We ran r²SCAN on Ir_Sc in monoclinic Al7N8Sc (Cm, monoclinic) (ordered alloy) and found that its net atomic charge of Ir from Bader analysis, defect charge state +3 is 1.46 e, its net atomic charge of Ir from Bader analysis, defect charge state +2 is 1.30 e, its net atomic charge of Ir from Bader analysis, defect charge state +1 is 1.07 e, its net atomic charge of Ir from Bader analysis, defect charge state 0 is 0.80 e, its net atomic charge of Ir from Bader analysis, defect charge state -1 is 0.44 e and its net atomic charge of Ir from Bader analysis, defect charge state -2 is -0.07 e.